DFT results

With DFT (r2SCAN), we obtain for CsCl-type AuMn (remark: not the ground state) an elastic Debye temperature of 214.2 K.
With DFT-PBE, we obtain for PdNi3Si2 (P-3m1) a lattice constant a of 3.951 Å, a lattice constant c of 5.299 Å, a density of 7.851 g/cm³, a mean distance to the nearest neighbour of 2.392 Å, a shortest distance from Si to its first shell of neighbours of 2.281 Å and a longest distance from Si to its first shell of neighbours of 2.874 Å.
With DFT-PBEsol, we obtain for Sn2HgN2 (P4mm, #99) a volume of 20 Å³/atom.
Calculations on Fe6CoPd (Amm2, #38) with DFT-PBE yield a magnetic moment of 2.2 μB/atom.